First-principles data

| compound | symmetry | method | unscreened Drude plasma frequency ħω_p [eV] | minimum unscreened plasma energy over polarizations [eV] | lowest plasmon excitation energy [eV] | LSPR quality factor −ε′/ε″ (λ = 633 nm) | solar absorptivity of the opaque material [%] | fraction of daylight transmitted by a 10-nm-thick film [%] |
|---|---|---|---|---|---|---|---|---|
| CaCuRu | Imma | DFT (r2SCAN) | 5.02 | 2.83 | 11.46 | 0.21 | 39 | 23 |